DFT-HSE06 predicts that MgIn2SnAs4 (I-42m) (+1.5% biaxial strain in the (001) plane) has a lowest optical-branch frequency at the BZ center (negative for an imaginary mode) of 63.98 cm^-1. DFT-PBEsol gives GaZnMg4 (I422, #97) a stiffness matrix element C33 of 64.80 GPa, a stiffness matrix element C44 of 22.09 GPa and a Poisson's ratio (Voigt–Reuss–Hill average) of 0.366. DFT (LDA) gives CdSnS2 (P4/mmm) (remark: doubtful: it includes the strain energy of another functional's geometry) a heat of formation of -0.50 eV atom⁻¹. DFT-r2SCAN predicts that Al2Ga2PAs3 (R3m, #160) has a lowest optical-branch frequency at the BZ center (negative for an imaginary mode) of 58.93 cm^-1.